LuAl (space group Pbcm) (r2SCAN structure, axes c < a < b) was studied in GGA-PBEsol, where its product ρλ of resistivity and mean free path (constant mean free path, along a) equals 27.6 ×10⁻¹⁶ Ω m², its product ρλ of resistivity and mean free path (constant mean free path, along b) equals 26.9 ×10⁻¹⁶ Ω m², its product ρλ of resistivity and mean free path (constant mean free path, along c) equals 14.3 ×10⁻¹⁶ Ω m² and its product ρλ of resistivity and mean free path (constant mean free path, from the conductivity's mean over directions) equals 20.9 ×10⁻¹⁶ Ω m². D024 TiPd3 (space group P63/mmc) (r²SCAN geometry) was studied in r2SCAN meta-GGA, where its product ρλ of resistivity and mean free path (constant mean free path, along a) equals 45.4 ×10⁻¹⁶ Ω m², its product ρλ of resistivity and mean free path (constant mean free path, along c) equals 27.7 ×10⁻¹⁶ Ω m² and its product ρλ of resistivity and mean free path (constant mean free path, from the conductivity's mean over directions) equals 37.5 ×10⁻¹⁶ Ω m². Within LAK, La3In4Ge (space group I4/mcm) (r²SCAN geometry) is found to have a product ρλ of resistivity and mean free path (constant mean free path, along a) of 29.5 ×10⁻¹⁶ Ω m², a product ρλ of resistivity and mean free path (constant mean free path, along c) of 31.1 ×10⁻¹⁶ Ω m² and a product ρλ of resistivity and mean free path (constant mean free path, from the conductivity's mean over directions) of 30.0 ×10⁻¹⁶ Ω m². Within GGA-PBEsol, Ta5Ga3 (space group I4/mcm) (r²SCAN geometry) is found to have a product ρλ of resistivity and mean free path (constant mean free path, along a) of 30.4 ×10⁻¹⁶ Ω m², a product ρλ of resistivity and mean free path (constant mean free path, along c) of 13.3 ×10⁻¹⁶ Ω m² and a product ρλ of resistivity and mean free path (constant mean free path, from the conductivity's mean over directions) of 21.3 ×10⁻¹⁶ Ω m².